DFT results

Nb2N (P-31m), Ti migration by the vacancy mechanism, on Nb's site, paired with a vacancy of Nb / optB86b-vdW on r2SCAN geometries (remark: not checked against measurements) / solute-vacancy binding energy (positive if they attract) -0.01 eV
RuTi (Pm-3m), Be migration by the vacancy mechanism, on Ti's site, paired with a vacancy of Ti / PBEsol on r2SCAN geometries (remark: not checked against measurements; may not be converged with the cell's size) / solute-vacancy binding energy (positive if they attract) -0.39 eV
HfN (#225), Bi diffusing by the vacancy mechanism, on N's site, paired with a vacancy of N / r²SCAN (remark: not checked against measurements) / solute-vacancy binding energy (positive if they attract) 0.48 eV
Ti3SiC2 (#194), Na diffusing by the vacancy mechanism, on Si's site, paired with a vacancy of Si / r²SCAN (remark: not checked against measurements) / solute-vacancy binding energy (positive if they attract) -0.08 eV